Simulation summary

crystal & space group & case & functional & remark & result & experimental value \\
\hline
GaAlPAs & R3m & -1% biaxial strain in the (11-20) plane & DFT (PBEsol) & - & ΔE vs. the undeformed cell 2.288 meV/atom; average in-plane stress (tensile positive) -1.653 GPa & - \\
Mo4SSe7 & Pm & +3% biaxial strain in the (001) plane, other dimensions held & DFT (LDA) & - & calculated smallest direct gap 0.928 eV & - \\
wurtzite InAs & P63mc & - & PBE+D3(BJ) & doubtful & Hill-averaged shear modulus G$_{H}$ 22.40 GPa; isotropic Young's modulus in the Voigt–Reuss–Hill (VRH) scheme 58.99 GPa; elastic stiffness c11 84.70 GPa; elastic stiffness c12 45.06 GPa; elastic stiffness c13 29.25 GPa; elastic stiffness c33 106.5 GPa & InAs (F-43m): shear modulus 30.5 GPa (isotropic average), Young's modulus 74 GPa \\
monoclinic In$_{2}$AlN$_{2}$P & Pm, #6 & - & DFT (PBEsol) & - & cell volume per atom 16.3 Å^3/atom & - \\
KNbO3 & C2/m & - & PET-OMat-S+D3(BJ) (machine-learned potential) & - & lowest optical-branch frequency at the BZ center (negative for an imaginary mode) -37.64 cm⁻¹ & - \\
monoclinic ordered MgGe$_{0.5}$Si$_{0.5}$N$_{2}$ & P2$_{1}$, #4 & -0.5% biaxial strain parallel to (010) & PBE+D3 & - & direction-averaged hole mass m$_{h}$ (harmonic mean) 1.610 mₑ & - \\
hexagonal K$_{5}$NaSe$_{3}$ & P$\bar{6}$2m, #189 & - & r²SCAN+D3(BJ) & doubtful: it includes the strain energy of another functional's geometry & formation enthalpy -1.13 eV atom⁻¹ & - \\
tetragonal LiPdMnF$_{6}$ & P4$_{2}$nm, #102 & - & PBE+U & - & magnetization M 0.44 Bohr magnetons per atom & - \\